Simulation summary

Q: What does r2SCAN+rVV10 give for initially clean Ag(111) after adsorption of 13.9 Cl atoms per nm² (surface unit cell of 0.86 nm²) (remark: a rebuilt layer, which a real surface needn't reach; from a provisional projection)?
A: The mean ICOHP per Cl-Ag bond, added Cl with 3 Ag neighbors is -1.18 eV and the mean Cl-Ag bond order (ICOBI) for added Cl bonded to 3 Ag is 0.21.